- RhLiNa2H6 (Fm-3m): PBEsol longitudinal acoustic velocity (polycrystalline average) 5.536 km/s, isotropic aggregate V_S 3.434 km/s, θ_D^el 536.1 K
- ZnSnSbBi (R3m), (11-20)-oriented surface, 4.5-Å-thick slab: HSE06 calculated VBM–CBM gap 0.94 eV
- ZnCu2CaBa2O6 (P4/mmm), (101)-oriented surface, 7.3-Å-thick slab: PBEsol electron work function 3.90 eV
- AlInBSb3 (Imm2), (010)-oriented surface, 4.2-Å-thick slab: v2-sregTM valence band maximum below the vacuum level 4.55 eV